Simulation summary

* bare (-111) surface of monoclinic HfO2, C atom (bonded to H and 2 C, and to Hf of the surface; one of 3 alike) of intact adsorbed MgCp2, adsorbate coverage of 0.76 per nm²: r2SCAN ΔSCF on r2SCAN+rVV10 geometries (remark: not checked against measurements; partly dissociated, with a bond stretched by over 18%) ΔEB(C 1s) relative to C bound to H, 2 C and Mg in the free Mg(C5H5)2 molecule -0.84 eV, ΔEi of the C 1s level w.r.t. C bonded to H, 2 C and Mg in gaseous MgCp2 0.48 eV, final-state relaxation contribution to the C 1s core-level binding-energy shift vs. gaseous MgCp2 (C bonded to H, 2 C and Mg) -1.32 eV